First-principles data

formula; space group; case; theory; remark; result
BaZnGa2Si; Imm2; (112)-oriented surface, outermost layer Ga, subsurface BaZnGa and, on the other side, outermost layer Si, subsurface BaZnGa; r2SCAN meta-GGA; -; "mean surface energy 0.74 J/m²; mean tensile surface stress averaged over directions 1.4 N/m"
LaCuOTe; P4/nmm; neutral vacant La site, lanthanum-rich environment; r2SCAN meta-GGA; -; unrelaxed formation energy 9.12 eV
rhombohedral perovskite LaAlO3; -; La-site Zr; r2SCAN with HSE06 band edges; -; "unpaired electrons (charge +1) 0.00; unpaired electrons (charge 0) 1"
V7S12; C2/m; -; r2SCAN+rVV10; -; volume 16.7 Å³ per atom
Cu6TaNbSe8; F-43m; Nb-site Ti; r2SCAN with HSE06 band edges; further charges may be stable; "unpaired electrons (charge 0) 1; unpaired electrons (charge -1) 0.00"
ordered Mg0.25Zn0.75O; Cm; vacant O site, site at 0.31 0 0.3, multiplicity 2, Wyckoff letter a; r2SCAN with HSE06 band edges; further charges may be stable; "zero phonon line (electron capture at charge +1) 1.56 eV; relaxation energy (electron capture at charge +1) 1.09 eV; mean phonon energy (electron capture at charge +1) 28 meV; lower bound on the Huang Rhys factor (electron capture at charge +1) 39.4; classical barrier to nonradiative capture (electron capture at charge +1) 0.05 eV"
Nb2Rh2GaSb; I-42d; (001) surface, ending in half a plane of Rh over Nb2GaSb; r2SCAN meta-GGA; -; tensile surface stress averaged over directions 2.6 N/m
fluorite CaF2; -; Ca-site La adjacent to a vacant F site; HSE06 hybrid DFT; La_Ca–v_F(+2) is lower with its parts further apart; "transition level above valence band (+2/+1) 6.67 eV; transition level below conduction band (+2/+1) 2.78 eV"
Cu2GaAlTe4; I-4; self-trapped hole; r2SCAN+rVV10; no self-trapped carrier was found; trapping energy 0.00 eV
SrMg9Al2; I41/amd; (100) surface, ending in half a plane of SrMgAl over 2 Mg; r2SCAN meta-GGA; -; "outer atoms move out from slab middle (Sr) -0.28 Å; outer atoms move out from slab middle (Mg) -0.18 Å; outer atoms move out from slab middle (Al) -0.07 Å"
Ba2TiO4; P2_1/c; vacant Ti site, in the growth regime where the defect forms most readily; r2SCAN with HSE06 band edges; further charges may be stable; "formation energy with Fermi level at valence band top (charge +3) -1.46 eV; formation energy with Fermi level at valence band top (charge +2) -0.66 eV; formation energy with Fermi level at valence band top (charge +1) 0.88 eV; formation energy with Fermi level at valence band top (charge 0) 2.87 eV; formation energy with Fermi level at valence band top (charge -1) 5.44 eV; formation energy with Fermi level at valence band top (charge -2) 7.70 eV"
Ba3Ta2.5Nb2.5O15; P4/mbm; random alloy; r2SCAN meta-GGA; -; "mean nearest neighbour distances (Ta–O) 1.99 Å; mean nearest neighbour distances (Nb–O) 2.00 Å"